| formula | functional | result |
|---|---|---|
| InGaO3(11-20)/Pb2ZrTiO6(110) [perovskite (100)] stack | r2SCAN+rVV10 with HSE06 band edges | valence offset (film less substrate) -1.29 eV |
| Pmc21 AlGaN2(100) [wurtzite (11-20)] on P4/mmm Ca3BN3(110) | r2SCAN+rVV10 with HSE06 band edges | valence offset (film less substrate) -0.846 eV; conduction offset (film less substrate) 2.25 eV |
| Mg3P2(100)/Cu2CdSiTe4(001) stack | r2SCAN+rVV10 with HSE06 band edges | valence offset (film less substrate) -0.713 eV; conduction offset (film less substrate) 0.379 eV |
| CuAlS2(101)/HfS2(0001) stack | r2SCAN+rVV10 with HSE06 band edges | valence offset (film less substrate) 0.764 eV; conduction offset (film less substrate) 2.05 eV |
| InP(110)/LaCuOSe(102) stack | r2SCAN+rVV10 with HSE06 band edges | valence offset (film less substrate) -0.0551 eV; conduction offset (film less substrate) -1.30 eV |
| C2/c Li3TaO4(001) on Fm-3m LiF(100) | r2SCAN+rVV10 with HSE06 band edges | valence offset (film less substrate) 2.33 eV; conduction offset (film less substrate) -3.36 eV |
| AgAlSe2(101)/hexagonal MoTe2(0001) stack | r2SCAN+rVV10 with HSE06 band edges | valence offset (film less substrate) -0.782 eV; conduction offset (film less substrate) 0.322 eV |
| F-43m InP(110) on Fd-3m Lu2Ti2O7(110) | r2SCAN+rVV10 with HSE06 band edges | valence offset (film less substrate) 2.73 eV; conduction offset (film less substrate) -0.157 eV |